formula & symmetry & theory & direct-transition absorption onset at α = 1 × 10⁴ cm⁻¹ [eV] & theoretical absorption onset relative to the band gap [eV] & direct-transition absorption onset at α = 10 × 10⁴ cm⁻¹ [eV] & direct optical absorption coefficient α at λ = 589 nm [per μm] & limiting efficiency of a 0.5-micrometre-thick solar cell based on the direct absorption spectrum [%] \\
\hline
CuSnF₆ & P1̄ & r²SCAN shifted to the HSE06 gap & 4.70 & 0.10 & 4.70 & 0.00 & 0.0 \\
Sr2HIO6 & P1 & r²SCAN shifted to the HSE06 gap & 4.84 & 0.43 & 5.52 & 0.00 & 0.0 \\
KBCl₄ & P2₁/m & r²SCAN+rVV10 shifted to the HSE06 gap & 7.79 & 0.46 & 8.25 & 0.00 & 0.0 \\
C₉H₁₂N₆O₅ & P1̄ & r²SCAN+rVV10 shifted to the HSE06 gap & 3.42 & 0.09 & 4.09 & 0.00 & 0.5 \\
Cs₂PdH₄ & P4₂/mnm & r²SCAN+rVV10 shifted to the HSE06 gap & 4.47 & 0.25 & 4.77 & 0.00 & 0.0 \\
MgPaI₆ & C2/m & r²SCAN+rVV10 shifted to the HSE06 gap & 4.14 & 1.20 & 4.41 & 0.00 & 0.8 \\
C₈H₁₄Br₂N₂O₂ & P2₁/c & r²SCAN+rVV10 shifted to the HSE06 gap & 5.68 & 0.12 & 5.79 & 0.00 & 0.0 \\
KPb₂ScCl₈ & P2/m & r²SCAN+rVV10 shifted to the HSE06 gap & 4.38 & 0.17 & 4.65 & 0.00 & 0.0 \\